HoOCl in No. 129 (300 K) was studied in r2SCAN, where its median speed (heat carriers along the best direction) equals 2.2 km/s and its median lifetime (heat carriers along the best direction) equals 4.0 ps.

Within r2SCAN, Zr2Al4C5 in No. 166 (600 K) is found to have a median speed (heat carriers along the worst direction) of 3.2 km/s and a median lifetime (heat carriers along the worst direction) of 6.7 ps.